First-principles data

We ran r2SCAN+rVV10 on the reaction O-H* + SnI4 → O-SnI3* + HI (first ligand exchange) on (101)-oriented alpha-cristobalite SiO2 with a silanol number of 4.9 OH/nm2 (all single silanols) (1.63 nm² surface cell) and found that its energy of the slab's highest occupied state with respect to vacuum prior to reaction is -8.31 eV, its pre-reaction slab LUMO (vs. vacuum) is -1.60 eV, its ε_HOMO of the product slab relative to the vacuum level after removal of any volatile product is -7.14 eV and its E_LUMO of the reacted slab vs. vacuum (any gas-phase product removed) is -4.07 eV.